compound & symmetry & system & theory & remark & result & experiment \\
\hline
Cd5S3Se2 & I-4m2 & +2% uniaxial strain along [001] & DFT-HSE06 & - & average strain perpendicular to the loading direction -0.816 % & - \\
FrKF2 & R-3m & - & r²SCAN+D3(BJ) & without LO-TO splitting & highest phonon wavenumber at q = 0 (without LO–TO splitting) 245 1/cm & - \\
In2BAs2Sb & Imm2 & - & DFT-PBEsol & - & V/N 24.2 Å³ per atom & - \\
HfZrO4 & P-4m2 & +1.5% shear strain between [001] and [110] & SCAN0 & - & calculated electronic band gap 7.10 eV & - \\
Sc3SnTe2 & Immm & - & rev-vdW-DF2 & - & softest optical mode frequency at q = 0 (negative if unstable) 63.23 1/cm & - \\
InAl4P3As2 & I-4m2 & - & DFT (LDA) & - & CBM effective mass 0.37 m_e & - \\
WRuN & P2/m & - & PET-OMAD-S (machine-learned potential) & - & bulk modulus B 321 GPa & - \\
B1 ZrC & - & - & HSEsol & - & DOS near EF (about ±0.2 eV) 0.107 states/eV per atom & - \\
CsCl-type CoSi & Pm-3m & - & DFT-PBEsol & - & V/N 10.4 Å³ per atom & - \\
Cd2SrO3 & P-3m1 & - & DFT-PBEsol & - & elastic stiffness constant C33 176.9 GPa; elastic stiffness constant C44 46.03 GPa; ν_VRH 0.336; speed of sound (longitudinal, polycrystalline) 5.109 km/s; polycrystalline shear wave velocity 2.540 km/s; Debye temperature (elastic) 351.0 K & - \\
NbAuAl & P63/mmc & - & MACE-MPA-0 (machine-learned potential) & - & V/N 16.8 Å³ per atom & - \\
SrAlF6 & Fm-3m & +1.2% biaxial strain in the (001) plane & DFT-r2SCAN & - & volumetric mass density 2.499 g/cm3; average nearest-neighbor distance 1.873 Å; minimum first-shell distance around F 1.789 Å; maximum first-shell bond length around fluorine 1.803 Å; ε⊥ (normal to the (001) plane) -0.281 % & - \\
Ni4Ag & R-3m & on the lattice of Pd4Ag & DFT-PBEsol & without LO-TO splitting & highest phonon wavenumber at q = 0 (without LO–TO splitting) 189 1/cm & - \\
Y2AlSi2 & C2/m & - & DFT-HSE06 & - & DOS near EF (about ±0.4 eV) 0.355 states/eV per atom & - \\
Cs2K2ZnBi2 & R-3m & - & DFT-HSE06 & without LO-TO splitting & highest phonon wavenumber at q = 0 (without LO–TO splitting) 244 1/cm & - \\
Fe2RuGa3 & P4/mmm & - & DFT-HSE06 & doubtful: it relaxed to a cell whose proportions differ from the given one's by over 8% & DOS near EF (about ±0.2 eV) 0.321 states/eV per atom; spin polarization around the Fermi energy -34.30 %; maximum local spin moment 2.938 μ_B & - \\
B2 MnPd & - & +2% biaxial strain in the (110) plane, other dimensions held & HISS & not the ground state & magnetic moment 2.45 μB/atom & - \\
AuAsSe4 & P-1 & - & HSE06+D3(BJ) & - & ΔEf 0.08 eV per atom & - \\
PdAg2Ga & Fmmm & - & PET-OMat-S (machine-learned potential) & - & ΔEf -0.21 eV per atom & - \\
Ba3SrTa2O9 & P-3m1 & -1% biaxial strain in the (0001) plane & DFT-PBEsol & - & calculated electronic band gap 3.50 eV & - \\
Zn3Se2Te & Pmm2 & - & DFT-PBEsol & doubtful & ε(0) 11.0 & - \\
Ge5SiN8 & F-43m & +1.5% biaxial strain in the (111) plane & HSE12s & - & calculated lowest direct band-gap energy E_dir 3.191 eV & - \\
Ba3Sc2ZrO9 & P-3m1 & - & DFT-r2SCAN & - & V/N 14.7 Å³ per atom & - \\
Zn2TiO4 & Imma & - & DFT-PBEsol & - & calculated electronic band gap 1.45 eV & Zn2TiO4 (cubic inverse spinel, Fd-3m): optical gap = 3.56 eV (direct Tauc plot, phase assigned within multiphase powder, diffuse reflectance Tauc plot) \\
Ag2P2O7 & C2/m & +3.38% shear strain between [001] and [010] & DFT-r2SCAN & - & softest optical mode frequency at q = 0 (negative if unstable) 56.27 1/cm & - \\
FePtRhGe & F-43m & - & MS-PBEl & - & V/N 13.9 Å³ per atom & - \\
MnRu2As & Fm-3m & - & DFT-HSE06 & without LO-TO splitting & highest phonon wavenumber at q = 0 (without LO–TO splitting) 277 1/cm & - \\
BaTa2As2O11 & R-3m & -2.4% biaxial strain in the (11-20) plane & CAM-B3LYP & - & calculated lowest direct band-gap energy E_dir 7.604 eV & - \\
Hg2STe & P3m1 & on the lattice of Cd2STe & r²SCAN0 & doubtful: the k-mesh, or the interpolation on it, may be too coarse & calculated electronic band gap 0.41 eV & - \\
Zn4OTe3 & P-43m & - & AM05 & - & V/N 23.2 Å³ per atom & - \\
NiAuTe & F-43m & - & DFT-PBEsol & - & softest optical mode frequency at q = 0 (negative if unstable) 100.1 1/cm; EPC constant λ 0.813; electron mean free path at room temperature 3.117 nm & - \\
Ti4ZnInN2 & P-6m2 & - & DFT-PBEsol & - & DOS near EF (about ±0.2 eV) 0.469 states/eV per atom & - \\